compound	symmetry	method	remark	energy of mixing ΔE_mix (reference states: SbGaO2S and SbGaO2Se, both in space group P4mm) [meV atom⁻¹]
Sb2Ga2O4SeS	#107	DFT (PBEsol)	doubtful: the cell and its end members may not have kept one structure	5.057